Calculated properties

At the r2SCAN+rVV10 level, rock salt zinc monoselenide shows a density of states N(E) averaged over approximately EF ± 0.2 eV of 0.181 states/eV per atom and an average vF of 4.641 10⁵ m/s.